| compound | system | functional | remark | Mg 2p3/2 BE (vs. E_vac of the adsorbate-free surface, one-point calibration to experiment) [eV] |
|---|---|---|---|---|
| bare MgO(100) | surface Mg atom (bonded to 5 O; 2.2 Å below the adsorbate-free surface's top heavy atom) beside the adsorbed product of the step Si2Cl6 → SiCl3* + SiCl3* (SiCl3 = trichlorosilyl), coverage 0.71 per nm² | r2SCAN ΔSCF on r2SCAN+rVV10 geometries | its lab check passed, but had no case like this; its calibration, in a metal, may not carry over; the product may have lower forms | 53.64 |